N$_{2}$O* → NO* + N* on Ir(111) precovered with 9.7 O/nm², lateral cell area: 1.03 nm² by rev-vdW-DF2 (remark: the layer rearranges into a higher form than its reference, and a lower one may exist; the search may have missed a lower arrangement of the layer) → r‡(N–N), breaking bond 1.83 angstrom, transition-state imaginary-mode wavenumber with immobile slab atoms, sign dropped 24 cm⁻¹, net Bader charge on the adsorbate in the activated complex -0.46 e, zero-point energy correction to the forward activation energy -0.05 eV